{"compound": "low-cristobalite SiO₂(101) (single-silanol coverage: 4.9 nm⁻²)", "system": "band of the Si-O stretch of OH bonded to Si (mixed with the motion of the slab's own bonds; the lower in wavenumber of 2 such; one mode per cell) at the reacting site after the step O-SiMe3* + HfCl4 → O-HfCl3* + SiMe3Cl (earlier: SiMe3(NMe2) binds at O-H and loses NMe2 as HNMe2), cell covering 1.6 square nanometres", "method": "PBEsol", "remark": "such values missed their lab check in r2SCAN+rVV10; the product may have lower forms", "vibrational frequency in the harmonic approximation [1/cm]": 911}
{"compound": "cyclo[C(CH₃)CHCCHCH] adsorbed on Al-terminated D0₂₃-ZrAl₃(110)", "method": "rev-vdW-DF2", "remark": "this method missed its lab check", "ΔE_form (ref. CH₄(g) and H₂(g)) [eV]": 5.88}
{"compound": "bare wurtzite ZnO(101̄0)", "system": "ordered monolayer of the thiol C2H6S (R-SH → RS* + H*, R = ethyl, H* on a surface anion), 1-molecule cell, 2.98 molecules/nm²", "method": "rev-vdW-DF2", "remark": "this kind of calculation missed its lab check", "d_SAM (top uncoated-surface atom to top adsorbate atom, excl. H) [Å]": 3.6}
{"compound": "bare C54-TiSi2(001)", "system": "N atom (bonded to 2 C and Hf, and to Ti of the surface; one of 2 alike) of intact adsorbed Hf(NEtMe)4, coverage 0.64 per nm²", "method": "PBEsol ΔSCF on r2SCAN+rVV10 geometries", "remark": "its lab check passed, but had no case like this; the thin slab distorts; the surface is metastable, as it has a lower form", "N 1s core-level binding energy relative to EF (calibrated against one experimental peak) [eV]": 398.45}